First-principles data

A Ga atom (bonded to 4 O at 1.84 to 1.91 Å) in amorphous oxide with a metal composition of In:Ga:Zn = 3:1:2 (defect-free, quenched sample 2) was studied in r²SCAN with semicore states (remark: such values missed their lab check; a learned potential made the glass), where its C_Q (e²qQ/h) of ⁷¹Ga equals 31.0 MHz.
the reaction HCOOH* → HCO* + OH* on Ru(10-11) was studied in RPBE//rev-vdW-DF2, where its energy barrier for the surface reaction from the adsorbed initial state equals 0.12 eV and its transition-state energy relative to the gas-phase reactant equals 0.11 eV.
Within PBEsol + Boltzmann transport with a constant relaxation time, ZnSrSb2 [Pnma, no. 62] (r2SCAN structure, axes b < c < a) (remark: the same calculation in r2SCAN missed its lab check on Hall coefficients for a constant mean free path; without dispersion, so weakly bound layers or chains may lie too far apart; its Fermi surface is small, so slight doping could change this greatly) is found to have an ordinary RH (B ∥ a, B → 0, 295 K) of -246 ×10⁻¹⁰ m³/C, an ordinary Hall coefficient R0 at 295 K in a weak field parallel to b (negative for electron-like carriers) of 326 ×10⁻¹⁰ m³/C, a low-field ordinary Hall coeff. (295 K, B ∥ c, n-type negative) of 63.3 ×10⁻¹⁰ m³/C and an orientation-averaged normal Hall coefficient at 295 K (low field, negative for n-type conduction) of 47.8 ×10⁻¹⁰ m³/C.
The O_i defect in bixbyite In2O3 (net spin 1 μB at charge -1 and 0 μB at charge -2) was studied in r2SCAN (remark: one charge is never the lowest (negative U); such values missed their lab check), where its Franck–Condon shift dFC in charge state -1, from the geometry of charge state -2 equals 0.77 eV, its Huang–Rhys S of the final charge state -1 after a vertical transition at the geometry of charge state -2 equals 26, its effective vibrational quantum ħΩ at charge -1 along the generalized coordinate Q between charge states -1 and -2 equals 25 meV, its Franck–Condon shift dFC in charge state -2, from the geometry of charge state -1 equals 1.18 eV, its Huang–Rhys S of the final charge state -2 after a vertical transition at the geometry of charge state -1 equals 35 and its effective vibrational quantum ħΩ at charge -2 along the generalized coordinate Q between charge states -1 and -2 equals 30 meV.
the unimolecular decomposition of GeH3Cl(g) to GeH3(g) and Cl(g) was studied in r²SCAN-D4//ωB97X-D3(BJ) (remark: not checked against measurements), where its bond dissociation energy D_0 equals 4.04 eV.
a regular Si-O bond near the interface of SiO2 on the polar faces of GaN (1.3 Å into the amorphous SiO2 from interface 1, the Ga face, (0001), of GaN against SiO2, total charge 0, reaction: Si-O + H2O → Si-OH + H-O) was studied in RPBE + transition-state theory with a kT/h prefactor (remark: one path at one site in one model; an end point may not be fully relaxed; more than one step, with one saddle converged; not checked against measurements), where its base-10 logarithm of the zero-point-corrected forward rate in s⁻¹ at 125 °C equals -15.0 and its base-10 logarithm of the zero-point-corrected forward rate in s⁻¹ at 400 °C equals -3.4.
the reaction AlH2(dmap)* → AlH2* + dmap* on Al/Ni-terminated NiAl(110) (dmap: 1-dimethylamino-2-propoxide) was studied in harmonic transition-state theory on rev-vdW-DF2 (remark: this method missed its lab check on barriers; only an estimate, as no saddle converged), where its log10 kf(200 °C) in s⁻¹ equals -3.2, its log10 kf(300 °C) in s⁻¹ equals -0.4, its log10 kf(400 °C) in s⁻¹ equals 1.7, its log10(k_rev/s⁻¹) at 300 °C, per site at unit coverages equals 6.0 and its common logarithm of the reaction probability per molecule striking the surface from the gas at 300 °C equals -0.2.
aqueous-phase scission of the hafnium–oxygen bond in Hf(OH)3-OHf(OH)3 (a molecular model for HfO2) by HCl (3 further explicit waters, etchant at 1 mol/L, its parts already together, a path on which the metal first binds the new group) was studied in ωB97M-V/SMD//B3LYP-D4 (remark: this method missed its lab check; includes the metal's uptake of water; the metal may hold too few waters; forms with a further bridge, which can be much lower, were left out), where its electronic complexation energy (reactant complex minus separated reactants) equals -190.3 kJ mol⁻¹, its ΔE_elec of TS1 (Hf-Cl formation) vs. separated reactants equals -181.3 kJ mol⁻¹, its ΔEel of the intermediate vs. separated reactants (scissile bond intact, new non-aqua ligand on the metal) equals -212.9 kJ mol⁻¹, its ΔE_elec of the Hf–O bond-breaking transition state TS2 vs. separated reactants equals -153.9 kJ mol⁻¹ and its ΔEel(separated reactants → product complex) equals -164.1 kJ mol⁻¹.
The reaction Al* + 3 F* + HCl(g) → Al vacancy + AlF2Cl(g) + HF(g) at a top Al atom (originally bonded to 5 F) on α-phase AlF3(11-20) (1.39 nm² cell) was studied in HSE06-D3(BJ)//r²SCAN+rVV10 (remark: r2SCAN+rVV10 missed its lab check on which materials etch), where its ΔE_overall per atom removed equals 4.06 eV.
Nb on Ta's site in Ta [Im-3m] was studied in RPBE (remark: the same calculation in PBEsol missed its lab check), where its diagonal component of the isotropic elastic dipole tensor, P11 = P22 = P33 (positive for lattice expansion) equals -0.2 eV.
The initial uptake of bis(acetylacetonato)dioxomolybdenum after the inhibitor aniline (100 Pa; a full layer wherever it stays) on bare Mo(110) vs. amorphous Si3N4, NH2 and NH densities 4.3 and 4.3 nm⁻² (precursor at 10 Pa) was studied in transition-state theory on optB88-vdW//r²SCAN+rVV10 (no better than guessing on published processes) (remark: r2SCAN+rVV10 missed its lab check on sticking probabilities; first steps on ideal surfaces, not a film's selectivity; one patch of a glass that a learned potential made; the limits are for a further step that takes 1 s or no time; the slab has a lower form; this approach missed its lab check on selectivity; uptake on Mo(110) is rough; uptake on Si3N4 may be too low), where its lower bound on the orders of magnitude by which uptake is faster on Mo(110) than on Si3N4 at 150 °C equals -5.3, its lower bound on the orders of magnitude by which uptake is faster on Mo(110) than on Si3N4 at 350 °C equals -6.1, its upper bound on log10 of the uptake-rate ratio, Mo(110) to Si3N4, at 150 °C equals 0.1 and its upper bound on log10 of the uptake-rate ratio, Mo(110) to Si3N4, at 350 °C equals -4.9.
Within rev-vdW-DF2//r²SCAN+rVV10, the reaction Ru(tmm)(CO)3 → Ru(CO)3* + tmm* (Ru(tmm)(CO)3 = tricarbonyl(trimethylenemethane)ruthenium) at a full inhibitor layer of benzenethiol (bound by PhSH → C6H5S* + ½ H2; 5.4 per nm²) on bare Cu(111) surface (1.48 nm² cell) (remark: not checked against measurements; a surface atom is drawn up, over an unknown barrier; from a constrained structure, not a true saddle; its electronic state is in doubt) is found to have an ETS − E(separated reactants) of 3.18 eV, a barrier height measured from the adsorbed state of 3.55 eV and a ΔETS, inhibited minus uninhibited surface, each at its best site of 3.18 eV.
Within HSE06 on r²SCAN geometries, a Zn atom (bonded to 4 O; 3.70 Å from the defect) at interstitial H (charge -1; as a hydroxyl; nearest metals Zn at 2.3 Å, Zn at 2.3 Å, Zn at 2.5 Å, In at 2.7 Å and In at 3.1 Å) in amorphous oxide with a metal composition of In:Ga:Zn = 4:2:3 (remark: such values missed their lab check; a learned potential made the glass; it may ionize in a larger cell; metals trap two of the electrons, and in HSE06 such forms are almost never as stable as charge +1) is found to have a C_Q(⁶⁷Zn) of -17.7 MHz.
The reaction O-H* + MoO2Cl2 → O-MoO2Cl* + HCl (first ligand exchange) on hydroxylated hexagonal La2O3(0001) with a surface OH concentration of 10.0 × 10¹⁴ cm⁻² (1.20 nm² cell) was studied in r²SCAN+rVV10 (remark: not checked against measurements; a more strongly bound state lies off this path; other bonds change too), where its pre-reaction adsorption energy, negative when bound equals -2.82 eV.
Within RPBE, fluorine diffusing interstitially in hcp Co (path: the lowest for long-range travel) (remark: a rival form or path lies close; this method missed its lab check) is found to have a diffusion barrier at -1.5% volume change under isotropic (hydrostatic) strain of 0.370 eV, a diffusion barrier at +1.5% volume change under isotropic (hydrostatic) strain of 0.370 eV, an Em at -2% biaxial (001) in-plane strain of 0.357 eV, an activation energy for migration in the most favorable orientation, uniaxially stressed along [100] to -1% strain of 0.348 eV and an activation energy for migration in the most favorable orientation, uniaxially stressed along [100] to +1% strain of 0.336 eV.
Within rev-vdW-DF2, NH2NH* dissociation to NH2N* + H* at the (111) surface of nickel is found to have a length of the breaking N-H bond in the transition state of 1.25 Å, an absolute value of the transition-state imaginary frequency, frozen slab of 777 cm-1, a total net Bader charge of the adsorbed species in the TS geometry of -0.38 e and a zero-point energy correction to the forward activation energy of -0.24 eV.
A freestanding [001]-oriented nanowire, 1.91 nm in diameter, of Al2Cu [I4/mcm, no. 140] (96 atoms per repeat, as Al64Cu32, 300 K, current along the wire) was studied in r2SCAN (remark: not checked against measurements; the k-mesh may miscount a channel), where its ballistic conductance equals 23.0 G₀, its area-specific ballistic conductance G_bal/A equals 0.621 ×10¹⁵ S/m², its area-normalized ballistic conductance relative to bulk equals 0.557 and its conductivity normalised by its bulk value at the same constant τ equals 0.351.
the gas-phase EI fragmentation pathway SiCl(OSiH3) + e⁻ → Si(OSiH3) + Cl⁺ + 2e⁻ was studied in ωB97M-V//ωB97X-D3(BJ) (remark: not checked against measurements), where its 0 K thermochemical limit for the reaction equals 17.75 eV.
An isolated 0.91 nm thick (110) slab of WSi2 [I4/mmm, no. 139] (4 atomic layers, 300 K, current along [1-1-1]) was studied in PBEsol + non-self-consistent spin-orbit coupling on rescaled r²SCAN geometries (remark: not checked against measurements), where its Sharvin conductance per unit width with EF shifted by -0.2 eV equals 8.42 G₀/nm, its Sharvin conductance per unit width with EF shifted by -0.1 eV equals 7.69 G₀/nm, its Sharvin conductance per unit width with EF shifted by +0.1 eV equals 4.89 G₀/nm and its Sharvin conductance per unit width with EF shifted by +0.2 eV equals 4.79 G₀/nm.
Within DD-r²SCAN, the Rh_Hf defect in monoclinic HfO2 (net spin 1 μB at charge 0 and 0 μB at charge -1) (remark: such values missed their lab check) is found to have a 0 K emission peak width (FWHM) for capture of a CBM electron by the 0 charge state of 0.53 eV.
One H2O molecule in Si36F8O68 model of FSG (SiOF) containing 7 atom % F (at one cell's lowest site, centred 3.23 Å from the nearest atom of the undisturbed glass, closest contact H to F 2.33 Å) was studied in r²SCAN+rVV10 (remark: not checked against measurements; the glass is a bond-switching model), where its binding energy of the dissolved species in the host (free gas as zero, negative if bound) equals -0.57 eV and its zero-point correction to the dissolution energy equals 0.06 eV.
The As_Si defect in beta-Si3N4 (charge -1, atom: As with 3 N at 1.86 to 1.90 Å, part of the defect) was studied in r²SCAN ΔSCF (remark: such values missed their lab check), where its As 3d core-level binding energy shift relative to substitutional As on the Si site in charge state +1 equals -2.72 eV, its As 3d BE shift due to initial-state effects, relative to the As-on-Si defect at q = +1 equals -3.00 eV and its final-state component of the As 3d CLS (vs. As_Si with q = +1) equals 0.28 eV.
Within scalar-relativistic ωB97M-V, a single gas-phase pair of neutral Br and Y atoms (lowest electronic state found, relative to the separate atoms) (remark: not checked against measurements) is found to have a two-body interaction energy at 2.2 Å separation of -3.603 eV.
the gas-phase reaction PtO2 → Pt + O2 was studied in RPBE//PBE0-D3(BJ) (remark: the same calculation in ωB97M-V missed its lab check on main-group barriers), where its one-step enthalpy of activation, 298 K equals 382.2 kJ mol⁻¹.